r²SCAN+rVV10 predicts that AlN(10-10), with one OH on each top Al and one H on each top N, after adsorbing 4.3 HF per nm² (0.93 nm² cell) (remark: a rebuilt layer, which a real surface needn't reach; from a provisional projection; the starting surface has a lower form) has an avg. ICOHP(N–Al) before modification (intact back bonds, lifted surface N bound to 1 added H) of -5.42 eV and an average ICOHP of the intact N–Al back bonds after modification for a lifted surface N atom bonded to 1 added H of -5.27 eV. r²SCAN+rVV10 predicts that initially clean Al(111) after adsorption of 3.6 F atoms per nm² (0.83 nm² cell) (remark: a rebuilt layer, which a real surface needn't reach; from a provisional projection) has an average ICOHP of the intact Al–Al back bonds before surface modification, for a lifted surface Al that binds 3 added F of -2.21 eV and an ICOHP_avg of the unbroken back bonds to Al following modification (raised surface Al bearing 3 added F) of -2.54 eV.